Computed values

gas-phase [SiCl3(CH2CH2CH3)···Si(OOH)(OSiH3)3]‡ transition state en route to Si(OSiH3)3(OOSiCl2(CH2CH2CH3)) + HCl, singlet path; second reactant: a molecular model of a hydroperoxide; surface modeled: silica by ωB97X-D3(BJ) → magnitude of the imaginary frequency 186 cm-1, total Hirshfeld charge on the first reactant's atoms -0.15 e
Ru(0001)-p(2×2)-O (θ = 1/4, hcp sites), Zr atom (bonded to 4 Cl, and to O and Ru of the surface) of intact adsorbed ZrCl4, adsorbed at a surface density of 0.99 × 10¹⁴ per cm² by RPBE ΔSCF on r2SCAN+rVV10 geometries (remark: its lab check passed, but had no case like this; its calibration, in a metal, may not carry over; less sure for a transition metal in a compound) → core-level Zr 3d5/2 binding energy (from the Fermi level, calibrated to one measured line) 180.74 eV
amorphous SiO2 with 4.1 OH/nm², bis(ethylcyclopentadienyl)ruthenium adsorbed on a full inhibitor layer of butanoic acid (bound by nPrCOOH + OH* → C4H7O2* + H2O; 3.4 per nm²), less one molecule per cell,, cell footprint 1.45 nm², gas pressure set to 10 Pa by transition-state theory on r2SCAN+rVV10 (remark: not checked against measurements; one patch of a glass that a learned potential made; the slab has a lower form; with estimated vibrations) → log10 of the equilibrium fractional coverage by the intact molecule, ignoring reactions (250 °C) -7.4
a 4-layer stack of BN in Ab Ca Ab Bc stacking, sites lettered from the bottom, anions in capitals by r2SCAN+rVV10 (remark: not checked against measurements) → interlayer binding energy (per interface) 21.25 meV/Å²
the gas-phase reaction SiI(NMe2)3 → SiI(NMe2)2 + NMe2 by a collision-limit estimate on ωB97M-V//PBE0-D3(BJ) (remark: not checked against measurements) → log10 of an upper bound on the high-pressure rate constant in s⁻¹ (200 °C) -24.1, log10 of an upper bound on the high-pressure rate constant in s⁻¹ (300 °C) -16.3, log10 of an upper bound on the high-pressure rate constant in s⁻¹ (400 °C) -10.9
clean Mo(110), reaction [C2H5O]* + Hf(NMe2)4 → NMe2* + [C2H5O]Hf(NMe2)3 (Hf(NMe2)4 = tetrakis(dimethylamido)hafnium) at a full inhibitor layer of ethanol (bound by EtOH → C2H5O* + ½ H2; 5.9 per nm²), 1.54 nm² periodic slab model by optB88-vdW//r2SCAN+rVV10 (remark: not checked against measurements; an unconfirmed saddle) → transition-state energy (relative to the separated reactants) 1.72 eV, activation barrier (from the adsorbed state) 2.59 eV
elementary step Ir(C2H5)Cl2* + H* → IrCl2* + C2H6* on Ir(111) by r2SCAN+rVV10//rev-vdW-DF2 (remark: this method puts whole depositions too far uphill; a bond is so stretched that an adsorbate may be little more than its pieces) → reaction energy (each species adsorbed separately) 0.14 eV
amorphous HfO2 with 6.7 OH per nm², reaction Hf(NMe2)4 → HfC8H24N4(H)* (in which the surface's O-H bond parts, with what it took from the surface in brackets; Hf(NMe2)4 = tetrakis(dimethylamido)hafnium) at a full inhibitor layer of pivalic acid (bound by tBuCOOH + OH* → C5H9O2* + H2O; 3.3 per nm²), 1.19 nm² cell by rev-vdW-DF2//r2SCAN+rVV10 (remark: not checked against measurements; an unconfirmed saddle; one patch of a glass that a learned potential made) → transition-state energy (relative to the separated reactants) 1.39 eV, activation barrier (from the adsorbed state) 1.94 eV, shift of the transition-state energy by the inhibitor (inhibited less uninhibited surface, each at its best site) 3.27 eV
4H-SiC in P63mc, Ge_C, 4H phase, neutral defect on the C h site by PBEsol (partly with r2SCAN force constants) + T-matrix (remark: not checked against measurements) → resonant phonon-scattering frequency 4.9 THz
polar orthorhombic (Pca21) Hf0.5Zr0.5O2 with Ti on 6.25% of the cation sites, (111) film at 0% biaxial strain, one quasi-random Hf15Zr15Ti2O64 cell, uniform polarization reversal with oxygen crossing the cation planes, through Pbcm by r2SCAN+rVV10 → volume per cation site (at the transition state) 32.64 Å³, theoretical band gap (at the transition state) 3.53 eV
an adlayer of NO on Al-terminated Al3Ta(110), 1.4 nm² cell by rev-vdW-DF2 (remark: at best metastable in rev-vdW-DF2) → work function (2.9 per nm²) 4.96 eV
Fe grown pseudomorphically on Mo(100), 3 ML by r2SCAN+rVV10 (remark: the slab's magnetism may be an artefact) → work function 4.04 eV, shortest distance from the first layer to substrate Mo 2.65 Å, Bader charge per atom of the first layer -0.05 e, magnitude of the top layer's Hirshfeld spin moment per atom 3.24 μB, top layer's d-band centre relative to the Fermi level -1.32 eV
SiF4 adsorbed on bare RuAl(110), coverage 1.00 per nm², intact by r2SCAN+rVV10 (remark: partly dissociated, with a bond stretched by over 18%; at best metastable, as a reacted form is lower in r2SCAN+rVV10) → shortest bond from adsorbate Si to surface Ru 2.37 Å, shortest bond from adsorbate F to surface Ru 2.36 Å, shortest bond from adsorbate F to surface Al 1.88 Å, largest change in Si-F bond length on adsorption 0.309 Å
ZrO2 in the polar orthorhombic Pca2_1 phase, (001) orientation, -3% biaxial strain, uniform P reversal, SA pathway (O across the cation planes) via Pbcm by r2SCAN+rVV10 (remark: not checked against measurements) → switching barrier 113.5 meV per formula unit, spontaneous polarization (half the charge switched along c) 63.4 μC/cm²
NiSi2 in Fm-3m, 0.2 at.% excess Si by RPBE + transition-state theory with r2SCAN vibrations (remark: the same calculation in r2SCAN missed its lab check on diffusion in compounds; which defect holds an off-stoichiometry is unsure; leaves out a mechanism that could be faster) → Arrhenius activation energy at 300 °C of the net-transport (not tracer) diffusivity of whole formula units 2.22 eV, log10 of the net-transport (not tracer) diffusivity of whole formula units in cm²/s at 100 °C -30.1, log10 of the net-transport (not tracer) diffusivity of whole formula units in cm²/s at 300 °C -19.7, log10 of the net-transport (not tracer) diffusivity of whole formula units in cm²/s at 400 °C -16.8
clean Au(111), reaction MoO2Cl2 → MoO2Cl* + Cl* (dissociative adsorption), 1.16 nm² simulation cell by r2SCAN+rVV10 → zero-point correction to the adsorption energy before reaction 0.00 eV, zero-point correction to the reaction energy (from the separated reactants to the product) -0.01 eV